DFT results

hexagonal ordered Ta₀.₅Nb₀.₅C (space group No. 187) by PBEsol => DOS near EF (about ±0.2 eV) 0.815 states/eV per atom, Fermi-surface average of vF 3.566 10⁵ m/s, G_VRH 128.1 GPa, VRH-averaged elastic modulus E 336.2 GPa, single-crystal elastic constant C11 511.0 GPa, single-crystal elastic constant C12 182.6 GPa
(110)-oriented face-centered cubic Co surface, d_slab = 8.7 Å by PBEsol => DOS near EF (about ±0.2 eV) 1.159 states/eV per atom, spin polarisation of the electronic states near the Fermi level -72.73 %, highest spin magnetic moment among all atomic sites 1.879 Bohr magnetons
(100)-oriented tetragonal SrRu₂As₂ surface (space group No. 139), d_slab = 6.3 Å by LDA => DOS near EF (about ±0.2 eV) 0.643 states/eV per atom
(010)-oriented monoclinic CoNiGeSi surface (space group No. 11), d_slab = 9.7 Å by PBE => DOS near EF (about ±0.2 eV) 0.498 states/eV per atom
NbC, slab model of the (001) surface, about 11 Å thick, with scandium in place of the outermost niobium by PBE => DOS near EF (about ±0.2 eV) 0.358 states/eV per atom
L12 PtNi₃ (space group No. 221) by PBEsol => DOS near EF (about ±0.2 eV) 1.667 states/eV per atom, spin polarisation of the electronic states near the Fermi level -69.59 %, highest spin magnetic moment among all atomic sites 0.725 Bohr magnetons
trigonal PdAuCuSn₂ (space group No. 156) by PBEsol => DOS near EF (about ±0.2 eV) 0.339 states/eV per atom
(0001)-oriented hexagonal TaGe₂ surface (space group No. 180), d_slab = 9.1 Å by rSCAN => DOS near EF (about ±0.2 eV) 0.578 states/eV per atom